First-principles data

According to binary-encounter-Bethe (BEB) theory on Hartree-Fock orbitals with an ωB97M-V threshold, gaseous GaF2Br (name: bromodifluorogallium) (remark: not checked against measurements) has a maximum total EI cross section of 7.64 Å² and an electron energy at the peak of the ionisation cross section of 91 eV.

According to vdW-DF2, N2O adsorbed on bare θ-TaN(0001), ending in Ta (coverage 1.12 per nm², intact) (remark: the surface is metastable, as it has a lower form; at best metastable, as a reacted form is lower in r2SCAN+rVV10) has a shortest bond from adsorbate N to surface Ta of 2.12 Å.